First-principles data

At the r2SCAN level, orthorhombic VRh6Ga5 (Cmmm) shows a mean Bader effective charge QB of V of 1.16 e, a mean Bader effective charge QB of Rh of -0.72 e and a mean Bader effective charge QB of Ga of 0.63 e.

According to r2SCAN+rVV10, monoclinic HgBiSb (P21/m) has a mean Bader effective charge QB of Hg of -0.11 e, a mean Bader effective charge QB of Bi of 0.12 e and a mean Bader effective charge QB of Sb of -0.01 e.

At the r2SCAN level, ScPdPtAl (F-43m) shows a mean Bader effective charge QB of Sc of 1.66 e, a mean Bader effective charge QB of Pd of -1.14 e, a mean Bader effective charge QB of Pt of -2.12 e and a mean Bader effective charge QB of Al of 1.60 e.

According to r2SCAN, tetragonal RbBaPaO4 (I4mm) has a mean Bader effective charge QB of Rb of 0.83 e, a mean Bader effective charge QB of Ba of 1.59 e, a mean Bader effective charge QB of Pa of 2.89 e and a mean Bader effective charge QB of O of -1.33 e.

At the r2SCAN level, Sr4GaTaO8 (Cmmm) shows a mean Bader effective charge QB of Sr of 1.60 e, a mean Bader effective charge QB of Ga of 2.00 e, a mean Bader effective charge QB of Ta of 2.95 e and a mean Bader effective charge QB of O of -1.42 e.

At the r2SCAN+rVV10 level, hexagonal Ni2SbSe2 (P63/mmc) shows a mean Bader effective charge QB of Ni of 0.12 e, a mean Bader effective charge QB of Sb of 0.48 e and a mean Bader effective charge QB of Se of -0.36 e.

At the r2SCAN level, triclinic Ag4SF (P-1) shows a mean Bader effective charge QB of Ag of 0.37 e, a mean Bader effective charge QB of S of -0.72 e and a mean Bader effective charge QB of F of -0.76 e.

At the r2SCAN level, tetragonal Zr4PdPt (P4/mcc) shows a mean Bader effective charge QB of Zr of 0.89 e, a mean Bader effective charge QB of Pd of -1.63 e and a mean Bader effective charge QB of Pt of -1.95 e.